crystal & space group & case & method & remark & work function [eV] & observed \\
\hline
4H-Ag & P6$_3$/mmc, hexagonal & (11$\bar{2}$0)-oriented surface, 5.7 Å film & SCAN+rVV10 & doubtful & 4.2 & Ag (phase not stated): work function = 4.64 eV (one particular crystal face) \\
TaNi3 & R-3m & (0001) surface, 19.2 Å film & rVV10 & - & 5.2 & - \\
YNiGa$_2$ & Cmcm, orthorhombic & (001)-oriented surface, 13.1 Å film & r²SCAN & - & 4.2 & - \\
PdAu$_2$Sn$_4$ & C2/m, monoclinic & (010)-oriented surface, 8.3 Å film & HSE12s & - & 4.4 & - \\
WMo$_8$ & I4/mmm, tetragonal & (101)-oriented surface, 8.9 Å film & GGA-PBEsol & - & 4.0 & - \\
BeHfSi & P6$_3$/mmc, hexagonal & (11$\bar{2}$0)-oriented surface, 5.5 Å film & HSE & - & 4.3 & - \\
Mg3HfPd4 & P4/mmm & (110) surface, 6.9 Å film & r²SCAN & - & 4.1 & - \\
Ag$_6$Cu & R$\bar{3}$, rhombohedral & (11$\bar{2}$0)-oriented surface, 11.2 Å film & vdW-DF2 & - & 4.4 & - \\
CeFe2P2 (cerium iron phosphide) & I4/mmm & (100) surface, t_film = 7.6 Å & HSE & - & 4.1 & - \\
Rh$_2$Ga$_2$Ge & P$\bar{3}$m1, trigonal & (10$\bar{1}$0)-oriented surface, 14.3 Å film & N12 & - & 4.2 & - \\
RhAuSn2 & P-3m1 & (10-10) surface, 10.8 Å film & r²SCAN & - & 4.4 & - \\
ScB$_4$ & P4/mbm, tetragonal & (100)-oriented surface, 10.4 Å film & r²SCAN & - & 4.2 & - \\
V4W3Cr & P4/mmm & (110) surface, 4.3 Å film & GGA-PBEsol & - & 4.8 & - \\
Y$_5$SnS$_4$ & I4/m, tetragonal & (110)-oriented surface, 12.5 Å film & HSE12s & - & 2.1 & - \\
Hf$_2$Ta$_3$VC$_6$ & C2/m, monoclinic & (100)-oriented surface, 4.7 Å film & GGA-PBEsol & - & 3.8 & - \\
Ni6SnTeSe & I4mm & (100) surface, 3.7 Å film & GGA-PBEsol & - & 4.5 & - \\
LaZn$_2$As$_2$ & - & (10$\bar{1}$1) slab, about 10 Å thick (on the ordered crystal's own axes), with Li for the outermost Zn & GGA-PBEsol & - & 2.8 & - \\
Ti4Nb4Zn & I4/mmm & (100) surface, 9.4 Å film & r²SCAN & - & 3.6 & - \\
Ti$_4$AgZn & - & (110) slab, about 8 Å thick, with Cu for the outermost Ag & r²SCAN & doubtful: the cells may be in different spin or electronic states, so their differences needn't come from the stated change & 3.9 & - \\
FeIr$_2$Pt & - & (100) slab, about 8 Å thick, with Co for the outermost Fe & GGA-PBEsol & - & 5.4 & - \\
MgSc2Fe & P4/mmm & (110) surface, 6.6 Å film & GGA-PBEsol & - & 3.7 & - \\
Mg$_3$Sc$_4$Cu & P4/mmm, tetragonal & (110)-oriented surface, 6.9 Å film & r²SCAN & - & 3.5 & - \\
LaZnAsN & P6$_3$mc, hexagonal & (11$\bar{2}$0)-oriented surface, 10.0 Å film & r2SCAN+SOC & - & 4.2 & - \\
HfIrIn & P$\bar{6}$2m, hexagonal & (10$\bar{1}$0)-oriented surface, 8.8 Å film & HSEsol & - & 4.2 & - \\